Calculated properties

formula	space group	system	functional	remark	result
gas-phase reaction VEt4 + NH3 → VEt3(NH2) + C2H6	-	-	transition-state theory on PBE0-D3(BJ)	not checked against measurements; the barrier from the reactants' complex may be much higher	log10 k<sub>eff</sub> (s⁻¹) per molecule at 100 Pa co-reactant pressure and 200 °C -5.7; log10 k<sub>eff</sub> (s⁻¹) per molecule at 100 Pa co-reactant pressure and 300 °C -4.3; log10 k<sub>eff</sub> (s⁻¹) per molecule at 100 Pa co-reactant pressure and 400 °C -3.3
AlN	-	Zn<sub>i</sub>	DFT-HSE06	-	d<sub>min</sub>(Zn–N), q = +2 1.88 Å; d<sub>min</sub>(Zn–N), q = 0 1.90 Å; d<sub>min</sub>(Zn–N), q = -1 1.84 Å
the gas-phase dissociative ionization e⁻ + Hf(NH2)2(NMe2) → Hf(NH2)(NMe2)⁺ + NH2 + 2 e⁻	-	-	ωB97M-V//ωB97X-D3(BJ)	not checked against measurements	thermodynamic energy threshold E<sub>thr</sub> at 0 K 10.37 eV
gas-phase reaction LaCp3 → LaCp2 + Cp	-	-	CCSD(T)//PBE0-D3(BJ)	not checked against measurements; a large T1 diagnostic	bond dissociation energy at 298 K (as an enthalpy) 429.3 kJ mol⁻¹
Ruddlesden-Popper form of Sr<sub>4</sub>Ti<sub>3</sub>O<sub>10</sub>	-	(001) film at 0% biaxial strain, space group Cmce	r2SCAN+rVV10	not checked against measurements; its symmetry isn't settled	theoretical energy band gap 2.3 eV
H<sub>3</sub>PO<sub>4</sub>-assisted hydrolysis of the Si–N bond of SiF-NH at a corner of the Si<sub>4</sub>(NH)<sub>6</sub> cage (silicon nitride cluster model, other corners H-terminated) in aqueous solution	-	3 further explicit waters, etchant at 1 mol/L, associative path	LC-ωPBE-D3(BJ)/SMD//B3LYP-D4	this method missed its lab check; the change with temperature is unreliable; ωB97M-V's Si-N barriers are far below those from measured etch rates	log10 k (Eyring, per bond, k in s⁻¹, 80 °C, 1 M etchant) 9.4; log10 k (Eyring, per bond, k in s⁻¹, 160 °C, 1 M etchant) 8.4
the gas-phase reaction Pt(dmap)2 → Pt(dmap) + dmap	-	dmap: 1-dimethylamino-2-propoxo	r2SCAN-D4//PBE0-D3(BJ)	not checked against measurements	bond dissociation energy at 298 K (as an enthalpy) 487.6 kJ mol⁻¹
O diffusion along the (10-11)[1-210] symmetric tilt grain boundary in hcp Ru	-	-	DFT-r2SCAN	this method missed its lab check	segregation energy relative to the most stable site in bulk Ru (negative = favourable) -0.85 eV
oxygen vacancy with incorporated hydrogen near the interface between amorphous Al<sub>2</sub>O<sub>3</sub> and the amorphous In<sub>3</sub>GaZn<sub>2</sub>O<sub>8</sub> beneath it	-	5.2 Å into the amorphous Al2O3 from interface 1	HISS	one site in one model; one charge is only metastable; the passivant doesn't stay bonded at the defect; includes a wider rearrangement of the stack; the same calculation in HSE06 missed its lab check	(+3/+1) charge transition level above the a-In<sub>3</sub>GaZn<sub>2</sub>O<sub>8</sub> VBM 3.48 eV
the gas-phase dissociative ionization e⁻ + BaH2 → BaH + H⁺ + 2 e⁻	-	-	ωB97M-V//ωB97X-D3(BJ)	not checked against measurements	thermodynamic energy threshold E<sub>thr</sub> at 0 K 16.00 eV
the gas-phase dissociative ionization e⁻ + GeMe3(NEt2) → GeMe2(NEt2)⁺ + CH3 + 2 e⁻	-	-	B2GP-PLYP-D3(BJ)//ωB97X-D3(BJ)	not checked against measurements	thermodynamic energy threshold E<sub>thr</sub> at 0 K 8.73 eV
amorphous mixed oxide of indium, gallium and zinc in the atomic proportions 1:3:6	-	Zn atom (neighbours O at 1.97, 2.00, 2.03 and 2.08 Å; nearest metal Ga at 3.02 Å; 4.73 Å from the defect) at an O vacancy (charge +1; the missing O was bonded to 1 Ga and 3 Zn; nearest metals Zn at 1.7 Å, Zn at 1.9 Å, Zn at 2.2 Å, Zn at 2.9 Å and Ga at 2.9 Å)	HSE06 on r2SCAN geometries	not checked against measurements; a learned potential made the glass; the isotropic part lacks core polarization; this form is never the stable one in HSE06	zinc-67 isotropic hyperfine constant 8.7 MHz; ⁶⁷Zn HFC tensor principal value of least magnitude 8.4 MHz; principal ⁶⁷Zn HFCC (middle in magnitude) 8.4 MHz; principal value of A(⁶⁷Zn) with the largest magnitude 9.2 MHz
surface reaction Al(CH<sub>3</sub>CH(CH<sub>2</sub>)CH<sub>3</sub>)2Cl(ads) → Al(CH<sub>3</sub>CH(CH<sub>2</sub>)CH<sub>3</sub>)2(ads) + Cl(ads) on RuAl(100) with Al termination	-	-	rev-vdW-DF2	-	Al-Cl bond length in the transition state (breaking bond) 3.80 Å; imaginary frequency of the transition state (magnitude, rigid slab) 15 1/cm; q<sub>ads</sub>(TS), net Bader charge -0.58 e; zero-point energy correction to the forward activation energy -0.02 eV
tetragonal polymorph of ZrO<sub>2</sub> (P42/nmc) with 6.25% of its cation sites taken by Ga and 6.25% by Ta	-	stress-free, one quasi-random Zr28Ga2Ta2O64 cell	r2SCAN+rVV10	this method missed its lab check	ΔE relative to the polar Pca2_1 phase 1.0 meV per formula unit
silanol-terminated SiO<sub>2</sub> (α-cristobalite, (101) face) with 4.9 single ≡Si–OH sites per nm²	-	C atom (in C9H24HfN3O3; bonded to H, N, C and O) of the adsorbed product of the step O-Hf(NEtMe)3* + O3 → O-Hf(NEtMe)2(NMeCHMe-OOOH)* (earlier: Hf(NEtMe)4 binds at O-H and loses NEtMe as HNEtMe), coverage 0.61 per nm²	PBEsol ΔSCF on r2SCAN+rVV10 geometries	not checked against measurements; the product may have lower forms	C 1s binding energy shift relative to C bonded to 2 H, N and C in gas-phase Hf(NEtMe)4 1.46 eV
gas-phase reaction Mg(NEtMe)2 → MgH(NEtMe) + MeN=CHMe	-	-	PBE0-D3(BJ)	-	magnitude of the imaginary vibrational frequency at the first-order saddle point 498 1/cm; breaking C-H bond length in the transition state 1.835 Å; breaking Mg-N bond length in the transition state 2.090 Å; d(Mg-H) of the forming bond in the transition state 1.815 Å
polar o-phase (Pca21) HfO<sub>2</sub> (010) film with 2 layers of metal ions and vacuum on both sides	-	polar axis c, with 2 H2O taken up on each face per 26 Å² cell	HSE06 on r2SCAN+rVV10 geometries	not checked against measurements; sensitive to the arrangement of H; the k-mesh can miss a band edge	ionization energy averaged over both surfaces 8.04 eV; electron affinity χ (two-surface average) 1.34 eV; theoretical energy band gap (counting any surface states) 6.7 eV
cubic Ir	Fm-3m	isolated 0.77 nm thick (100) slab, 4 atomic layers, with 6.7 H atoms/nm² adsorbed in an ordered layer on the top face, 300 K, current along [011]	RPBE on rescaled r2SCAN geometries	not checked against measurements	G<sub>ball</sub>/W (ΔE<sub>F</sub> = -0.2 eV) 17.2 G₀/nm; G<sub>ball</sub>/W (ΔE<sub>F</sub> = -0.1 eV) 18.1 G₀/nm; G<sub>ball</sub>/W (ΔE<sub>F</sub> = +0.1 eV) 14.9 G₀/nm; G<sub>ball</sub>/W (ΔE<sub>F</sub> = +0.2 eV) 13.8 G₀/nm
amorphous mixed oxide of indium, gallium and zinc in the atomic proportions 1:1:2	-	O atom (bonded to 2 Ga and 1 Zn at 1.82 to 2.06 Å), defect-free, quenched sample 2	HSE06 on r2SCAN geometries	such values missed their lab check; a learned potential made the glass	C_Q (e²qQ/h) of ¹⁷O -4.76 MHz
Ca-Si co-doped wurtzite AlN with 16.7% Ca and 16.7% Si on the cation sites	-	stress-free, one quasi-random Al32Ca8Si8N48 cell, single domain	DFT-HSE06	not checked against measurements	C<sub>11</sub> 314 GPa; C<sub>12</sub> 128 GPa; C<sub>13</sub> 99 GPa; C<sub>33</sub> 285 GPa; C<sub>44</sub> 94 GPa
amorphous mixed oxide of indium, gallium and zinc in the atomic proportions 2:2:1	-	Ga atom (bonded to 5 O; to 6 O without the defect; 2.45 Å from the defect) at interstitial H (charge +1; as a hydroxyl; nearest metals Ga at 2.5 Å, Ga at 2.5 Å, In at 2.6 Å, Ga at 2.7 Å and In at 3.1 Å)	HSE06 on r2SCAN geometries	such values missed their lab check; a learned potential made the glass	C_Q(⁷¹Ga) -28.3 MHz
underdense amorphous InGaZnO<sub>4</sub> of density 5.53 g/cm³	-	O atom (neighbours Zn at 1.83 Å (which has 3 O), Ga at 1.84 Å (4 O), In at 2.15 Å (6 O); 3.07 Å from the defect) at an O vacancy (charge +2; the missing O was bonded to 1 Ga and 3 Zn; nearest metals Ga at 2.3 Å, Zn at 2.6 Å, Zn at 3.1 Å, Zn at 3.5 Å and Ga at 3.6 Å)	DFT-r2SCAN	such values missed their lab check; a learned potential made the glass	C_Q (e²qQ/h) of ¹⁷O 3.85 MHz; asymmetry parameter η of the electric field gradient tensor 0.64
amorphous In-Ga-Zn oxide (In:Ga:Zn = 1:3:2)	-	O atom (neighbours Ga at 1.84 Å (which has 4 O), Zn at 1.90 Å (3 O), Zn at 2.13 Å (4 O), In at 2.37 Å (6 O); 3.01 Å from the defect) at an O vacancy (charge +2; the missing O was bonded to 1 In, 1 Ga and 1 Zn; nearest metals Zn at 2.4 Å, In at 2.9 Å, Ga at 3.2 Å, Ga at 3.3 Å and Ga at 3.4 Å)	DFT-r2SCAN	not checked against measurements; a learned potential made the glass; without the cell's charged background, about 0.2 eV higher per unit of positive charge; with the core hole its sign may differ	initial-state O 1s core-level binding energy shift relative to the O average in the defect-free film 0.82 eV; change in the atom's initial-state O 1s binding energy on introducing the defect 0.36 eV
gaseous CoOF2	-	name: difluorooxocobalt	r2SCAN-D4//ωB97X-D3(BJ)	the doublet is spin-contaminated, so the true gap may differ much	ΔE<sub>el</sub>(quartet → doublet) 0.76 eV